{"formula": "W2Fe3As", "sg": "P63/mmc", "xc": "DFT-r2SCAN", "net spin moment [μB/atom]": 1.3}
{"formula": "Cu3NiPt4", "sg": "P4/mmm", "case": "+3% uniaxial strain parallel to [100]", "xc": "DFT-PBEsol", "net spin moment [μB/atom]": 0.2}
{"formula": "K2BaIrO4", "sg": "I-4m2", "case": "+2% biaxial strain in the (001) plane, other dimensions held", "xc": "DFT-HSE06", "net spin moment [μB/atom]": 0.0}
{"formula": "InMgTiCl6", "sg": "P312", "case": "on the lattice of InCdTiCl6", "xc": "vdW-DF-C09", "net spin moment [μB/atom]": 0.1}
{"formula": "Mn5Ga", "sg": "Cmmm", "xc": "DFT-r2SCAN", "remark": "doubtful", "net spin moment [μB/atom]": 0.4}
{"formula": "AgMnTiS4", "sg": "Imma", "case": "+3% biaxial strain in the (001) plane", "xc": "DFT-PBEsol", "net spin moment [μB/atom]": 0.0}
{"formula": "PdCr3", "sg": "Pm-3n", "case": "same cell size and shape as V3Pd", "xc": "DFT-PBEsol", "net spin moment [μB/atom]": 0.0}
{"formula": "Cu3Mn3Se8", "sg": "R-3m", "case": "uud state", "xc": "HISS", "net spin moment [μB/atom]": 0.1}
{"formula": "Al2Rh4FeCd", "sg": "P4/mmm", "xc": "optB88-vdW", "net spin moment [μB/atom]": 0.6}
{"formula": "FeCuBa2O3S", "sg": "P4/nmm", "case": "-2.4% (100) biaxial strain", "xc": "DFT-HSE06", "net spin moment [μB/atom]": 0.6}
{"formula": "Ir4Fe11Mn", "sg": "Pm-3m", "case": "+1.6% (001) biaxial strain", "xc": "DFT-PBEsol", "net spin moment [μB/atom]": 2.1}
{"formula": "Fe2P2O7", "sg": "P2_1/c", "xc": "r2SCAN0", "net spin moment [μB/atom]": 0.7}